Computed values

Crystal; Case; Theory; Remark; Bader charge of O (ground state) [e]; Bader charge of O (with the core hole, counting its charge) [e]
Mo(110)-(2×1)-O (θ = 1/2, 3-fold hollow sites); "surface O atom (bonded to 3 Mo, and to Mo of the adsorbate; 0.1 Å above the adsorbate-free surface's top heavy atom) beside reacted Mo(CO)6 (split into C5MoO5 (on Mo and O) and CO (on Mo)), areal coverage of 0.89 per square nanometer"; r2SCAN on r2SCAN+rVV10 geometries; other products may be lower; -1.14; -0.79